Compound; Symmetry; System; Functional; Remark; Result
GeSH₂; Cm, no. 8; neutral H vacancy (site 1 of 2), 36-atom supercell, referenced to the pure elements; rVV10; -; defect formation energy 1.12 eV
RhSbS3; -; Sn substituting for Rh in a sheet, 1 in 8; optB86b-vdW; doubtful: it includes the strain energy of another functional's geometry; substitution energy 0.29 eV
Y₂GeCl₂; R3̄m, no. 166; -; rVV10; -; volume 26.5 Å³ per atom
Mg₂YNi; Cmcm, no. 63; -; SevenNet-l3i5 (machine-learned potential); -; energy of formation -0.25 eV per atom
LiTlSSe; I2₁2₁2₁, no. 24; Zn at the Li position, x_Zn = 25%; r²SCAN; -; "theoretical widest gap near the Fermi level 0.785 eV; theoretical gap between filled and empty levels 0.000 eV"
Pb₅CdS₆ (010) surface; C2/m, no. 12; film thickness 6.2 Å; HSE06; -; theoretical band gap 0.23 eV
Fe₂PtB₂; P4/mbm, no. 127; -; SevenNet-l3i5 (machine-learned potential); -; volume 9.9 Å³ per atom
CaAu; Cmcm; -; r²SCAN; -; "lattice constant a 4.037 Å; lattice constant b 11.04 Å; lattice constant c 4.534 Å"
Zr₃GaO; Cmcm, no. 63; neutral Ga vacancy, 30 atoms/cell; PBEsol; -; density of states within about 0.4 eV of the Fermi level 0.642 states/eV per atom
La8Ir3PdAu4; R-3m; neutral Ir vacancy, 32-atom cell; PBEsol; -; density of states within about 0.4 eV of the Fermi level 0.634 states/eV per atom
MgCd₂STe₂ (010) surface; Cm, no. 8; film thickness 11.0 Å; r²SCAN+D3(BJ)-ATM; -; theoretical band gap 2.29 eV
SrMg₉Y₂; C2/m, no. 12; Pb at the Mg position (site 2 of 3), 1 of 27 replaced; HSE06; doubtful: it includes the strain energy of another functional's geometry; substitution energy -0.82 eV
hcp Ag; P63/mmc; Cu substituting for Ag, 1 in 36; PBEsol; -; density of states within about 0.4 eV of the Fermi level 0.292 states/eV per atom
Ca₄AlSn₃ (101) surface; I4/mcm, no. 140; film thickness 8.0 Å; r²SCAN; -; density of states within about 0.2 eV of the Fermi level 0.435 states/eV per atom
HfO2; P42/nmc; W substituting for Hf, 25% W; HSE06; doubtful; largest spin moment on one atom 1.154 μB
FePt₄; I4/m, no. 87; -; PBEsol+DMFT; -; "largest lasting moment of a d shell in the paramagnet 2.816 μB; largest instantaneous moment of a d shell 2.977 μB"
Pt₆Cu₅Sb (001) surface; Immm, no. 71; film thickness 17.8 Å; PET-OMat-S (machine-learned potential); -; surface energy 1.83 J/m²
InAlN2; Pna21; (100) surface, 8.6 Å film; r²SCAN; -; surface energy 1.83 J/m²
MnAuCuAl (110) surface; F4̄3m, no. 216; film thickness 4.3 Å; PBEsol; -; work function 4.61 eV
lanthanum sulfofluoride; P6̄m2, no. 187; O at the F position, 1 of 18 replaced; WC; doubtful: it includes the strain energy of another functional's geometry; substitution energy 2.54 eV
Cu₂CoSiO₅; C2/m, no. 12; -; PET-OMat-S (machine-learned potential); -; "shear modulus (Hill average) 37.25 GPa; Young's modulus (Hill average) 100.2 GPa; Poisson's ratio (Hill average) 0.345; longitudinal speed of sound in a polycrystal 5.846 km/s; transverse speed of sound in a polycrystal 2.841 km/s; elastic Debye temperature 418.0 K"
Y₃GeTe₂ (100) surface; Immm, no. 71; film thickness 4.2 Å; HISS; -; density of states within about 0.2 eV of the Fermi level 0.537 states/eV per atom
Ti2Rh; I4/mmm; Ta substituting for Ti, 1 in 18; PBEsol; -; density of states within about 0.4 eV of the Fermi level 0.614 states/eV per atom
Zr3SiO8; I-42m; F substituting for O (4-fold site), 1 in 32; r²SCAN; -; "net spin moment of the cell 1 μB; largest spin moment on one atom 0.376 μB"
Mg2AgInSe4; Cm; Cu substituting for Ag, 1 in 4; optPBE-vdW; doubtful: it includes the strain energy of another functional's geometry; substitution energy -0.10 eV
YRu₄P₂; P4₂/mnm, no. 136; -; PBEsol; -; density of states within about 0.4 eV of the Fermi level 0.755 states/eV per atom
ordered Hf₀.₅Ti₀.₅Ag (110) surface; P4mm, no. 99; film thickness 4.7 Å; HSE06; doubtful: it includes the strain energy of another functional's geometry; surface energy 1.63 J/m²
Rb₂CdZn₂O₄ (110) surface; C2/m, no. 12; film thickness 6.5 Å; HSE06; doubtful: the cells may differ in a second way, such as a distortion that only some of them made, so their differences needn't come from the stated change; theoretical band gap 3.09 eV
CsK₂At₃ (101̄0) surface; P3̄m1, no. 164; film thickness 9.0 Å; LDA; -; electron affinity 2.54 eV
InTeS₂ (101̄0) surface; R3̄m, no. 166; film thickness 5.4 Å; PBEsol; doubtful; density of states within about 0.2 eV of the Fermi level 0.459 states/eV per atom
dilithium sulfate; Cmcm, no. 63; N at the O position (2-fold site), 1 of 24 replaced; HSE06; -; substitution energy 5.09 eV
Ti₄Nb₃ (110) surface; I4/mmm, no. 139; film thickness 9.2 Å; HSE06; doubtful: it includes the strain energy of another functional's geometry; surface energy 1.99 J/m²